DD-PBE0 on HSE06 geometries gives N incorporated on the O sublattice adjacent to N incorporated on the O sublattice in m-ZrO$_2$ (charge +2, spin 1, on the O site with 3 Zr at a mean 2.09 Å and the O site with 3 Zr at a mean 2.09 Å, about C1 symmetry, nucleus: Zr with 6 O at 2.03 to 2.31 Å and 1 N at 2.35 Å, 3.13 Å from the atom with the most spin) (remark: the ground state is unsure) a C$_Q$(⁹¹Zr) of -30.0 MHz and a Voronoi atomic spin population ρ of 0.052 electrons.
DD-PBE0 on HSE06 geometries gives Y incorporated on the Zr sublattice in zircon (ZrSiO$_4$) (charge 0, spin 1/2, about C1 symmetry, nucleus: Zr with 8 O at 2.06 to 2.31 Å, 2.13 Å from the atom with the most spin) (remark: the defect's images may have set the spin's place) a C$_Q$(⁹¹Zr) of -21.6 MHz and a Voronoi atomic spin population ρ of -0.014 electrons.
r2SCAN on HSE06 geometries predicts that Sc on Hf's site next to Ta on Hf's site in HfZrO4 (space group Pc) (polar orthorhombic phase, Hf and Zr in alternate (001) planes, charge +1, spin 1/2, about C1 symmetry, nucleus: Zr with 7 O at 2.02 to 2.27 Å, 2.27 Å from the atom with the most spin) has a C$_Q$(⁹¹Zr) of -32.5 MHz and a Voronoi atomic spin population ρ of -0.009 electrons.